Simulation summary

r2SCAN+rVV10 run on melt-quenched amorphous Se-S-Te-As (31 at.% S, 15 at.% Te and 13 at.% As, balance Se) (remark: a learned potential made the glass; this method failed its lab check; its conductivities tend to be low) finished: Allen-Feldman thermal conductivity (600 K) = 0.134 W/(m K)
r2SCAN+rVV10 run on melt-quenched amorphous Ti-Nb-Pb-O (cation ratio Ti:Nb:Pb = 85:9:6) (remark: a learned potential made the glass; this method failed its lab check; its conductivities tend to be low) finished: Allen-Feldman thermal conductivity at 300 K = 1.08 W/(m K), thermal diffusivity at 300 K = 0.421 mm²/s
r2SCAN+rVV10 run on glassy Si0.66B0.34OxNy (N/(N+O) = 0.6) (remark: a learned potential made the glass) finished: longitudinal speed of sound = 8.28 km/s, transverse speed of sound = 4.83 km/s
r2SCAN+rVV10 run on melt-quenched amorphous silicon aluminum oxide (Si0.69Al0.31O1.845) (remark: a learned potential made the glass; the cells have voids) finished: harmonic heat capacity (100 K) = 0.263 J/(g K), harmonic heat capacity (150 K) = 0.419 J/(g K), harmonic heat capacity (200 K) = 0.550 J/(g K), harmonic heat capacity (250 K) = 0.660 J/(g K), harmonic heat capacity (300 K) = 0.752 J/(g K), harmonic heat capacity (400 K) = 0.890 J/(g K)
r2SCAN meta-GGA run on melt-quenched amorphous Al20.5Si13.8B7.5O35.5N22.7 (remark: a learned potential made the glass) finished: static dielectric constant = 7.395
r2SCAN+rVV10 run on melt-quenched amorphous SiC19 (mass density 3.284 g cm⁻³) (remark: a learned potential made the glass) finished: harmonic heat capacity (100 K) = 0.0574 J/(g K), harmonic heat capacity (150 K) = 0.160 J/(g K), harmonic heat capacity (200 K) = 0.302 J/(g K), harmonic heat capacity (250 K) = 0.465 J/(g K), harmonic heat capacity (300 K) = 0.631 J/(g K), harmonic heat capacity (400 K) = 0.931 J/(g K)
HSE06 hybrid DFT run on melt-quenched amorphous SrTiO3, nitrogen at an interstitial site, mean over sites (remark: this method missed its lab check; a learned potential made the glass) finished: vertical level above valence band (charge -3 to -2) = 1.28 eV, vertical level below conduction band (charge -3 to -2) = 3.56 eV
r2SCAN+rVV10 run on melt-quenched amorphous aluminum silicon boron oxide (Al0.69Si0.26B0.05O1.63) (remark: a learned potential made the glass) finished: mean Born charge (Al) = 2.75 e, mean Born charge (B) = 2.22 e, mean Born charge (O) = -1.73 e, mean Born charge (Si) = 3.15 e
r2SCAN with HSE06's shift run on amorphous Ta–Ti–Nb–O (16.9 at.% Ta, 10.8 at.% Ti, 2.4 at.% Nb and 69.9 at.% O) (remark: a learned potential made the glass) finished: theoretical Tauc gap = 4.267 eV, refractive index at 633 nm = 2.211
r2SCAN+rVV10 run on melt-quenched amorphous (Si0.9Zr0.1)O2 (remark: a learned potential made the glass; the cells have voids) finished: mean Born charge (O) = -1.69 e, mean Born charge (Si) = 3.28 e, mean Born charge (Zr) = 4.24 e
r2SCAN+rVV10 run on amorphous B57N38H5 at 3.420 g/cm³ (remark: a learned potential made the glass; the glass is under strong stress) finished: pressure = 44.8 GPa
r2SCAN meta-GGA run on amorphous Si–Sr–Ti–O (19.3 at.% Si, 15.8 at.% Sr, 3.5 at.% Ti and 61.4 at.% O) (remark: a learned potential made the glass) finished: formation energy = -3.141 eV/atom
r2SCAN meta-GGA run on amorphous W64Ta36 (remark: a learned potential made the glass; some cells are partly ordered) finished: density = 17.6 g/cm³
r2SCAN+rVV10 run on melt-quenched amorphous indium tungsten magnesium oxide (In0.71W0.16Mg0.13O1.675) (remark: a learned potential made the glass) finished: harmonic heat capacity (100 K) = 0.164 J/(g K), harmonic heat capacity (150 K) = 0.238 J/(g K), harmonic heat capacity (200 K) = 0.295 J/(g K), harmonic heat capacity (250 K) = 0.336 J/(g K), harmonic heat capacity (300 K) = 0.366 J/(g K), harmonic heat capacity (400 K) = 0.404 J/(g K)
r2SCAN+rVV10 run on amorphous Ge24Te44S32 (remark: a learned potential made the glass; the alloy has partly unmixed; this method failed its lab check; its conductivities tend to be low) finished: Allen-Feldman thermal conductivity at 300 K = 0.133 W/(m K), thermal diffusivity at 300 K = 0.109 mm²/s
r2SCAN+rVV10 run on amorphous Si86B7Zn7 oxide (remark: a learned potential made the glass; the cells have voids) finished: harmonic heat capacity (500 K) = 0.940 J/(g K), harmonic heat capacity (600 K) = 1.00 J/(g K)
r2SCAN+rVV10 run on melt-quenched amorphous SiN0.136 (mass density 2.424 g cm⁻³) (remark: a learned potential made the glass) finished: pressure = 0.3 GPa
r2SCAN+rVV10 run on amorphous Ge38Sb29Se33 (remark: a learned potential made the glass) finished: harmonic heat capacity (100 K) = 0.204 J/(g K), harmonic heat capacity (150 K) = 0.239 J/(g K), harmonic heat capacity (200 K) = 0.255 J/(g K), harmonic heat capacity (250 K) = 0.264 J/(g K), harmonic heat capacity (300 K) = 0.269 J/(g K), harmonic heat capacity (400 K) = 0.274 J/(g K)
r2SCAN+rVV10 run on amorphous In58Sn26W16 oxide (remark: a learned potential made the glass; this method failed its lab check; its conductivities tend to be low) finished: Allen-Feldman thermal conductivity at 300 K = 0.706 W/(m K), thermal diffusivity at 300 K = 0.296 mm²/s
r2SCAN+rVV10 run on melt-quenched amorphous (Hf0.55Si0.37Zr0.08)O2 (remark: a learned potential made the glass) finished: density = 6.205 g/cm³, Young's modulus = 99.276 GPa, mean coordination of the cations = 5.285, mean bond length = 1.964 Å, formation energy = -3.401 eV/atom
r2SCAN+rVV10 run on melt-quenched amorphous La20.7Hf17.6O52.4N9.3 (remark: a learned potential made the glass) finished: Cahill-Pohl minimum thermal conductivity at 300 K = 0.74 W/(m K), Cahill-Pohl minimum thermal conductivity at high temperature = 0.80 W/(m K), longitudinal speed of sound = 4.37 km/s, transverse speed of sound = 2.22 km/s
r2SCAN meta-GGA run on a-Ti3Ca2 (remark: a learned potential made the glass; the alloy has partly unmixed) finished: harmonic heat capacity (500 K) = 0.546 J/(g K), harmonic heat capacity (600 K) = 0.549 J/(g K)
r2SCAN+rVV10 run on amorphous In55Sn45 oxide (remark: a learned potential made the glass) finished: harmonic heat capacity (500 K) = 0.425 J/(g K), harmonic heat capacity (600 K) = 0.438 J/(g K)
r2SCAN meta-GGA run on a-Cu-Zr-Si (18 at.% Zr and 12 at.% Si, balance Cu) (remark: a learned potential made the glass) finished: density = 7.73 g/cm³